Calculated properties

We ran PBE on rhombohedral Cu3Pd3Sn2 in R-3m, No. 166 and found that its formation energy from the elements is -0.26 eV per atom.
When cubic Ge2Mn7Zn6 in Fd-3m, No. 227 is calculated with PBE, the formation energy from the elements is 0.07 eV per atom.
We ran PET-OMat-S (machine-learned potential) on monoclinic HfSi4TiV2 in Pm, No. 6 and found that its formation energy from the elements is -0.58 eV per atom.
We ran PBEsol on corundum-type Ti2O3 in R-3c and found that its formation energy from the elements is -3.04 eV per atom. Measurements on Ti2O3 (R-3c) find a formation enthalpy of -1521 kJ/mol (trigonal, 298 K).
We ran PBEsol on Sr2Nb2O7 in Cmc21 and found that its formation energy from the elements is -3.06 eV per atom.
When rhombohedral KSe2Ti in R3m, No. 160 is calculated with PBEsol, the formation energy from the elements is -1.20 eV per atom.
We ran LAK on monoclinic AgCu2Pt in P2/m, No. 10 (remark: doubtful: it includes the strain energy of another functional's geometry) and found that its formation energy from the elements is 0.02 eV per atom.
We ran PBEsol on monoclinic zinc metasilicate in Cm, No. 8 (remark: doubtful: it includes the strain energy of another functional's geometry) and found that its formation energy from the elements is -1.98 eV per atom. In the lab, ZnSiO3 (phase not stated) shows a formation enthalpy of -306.95 kcal/mol (298 K).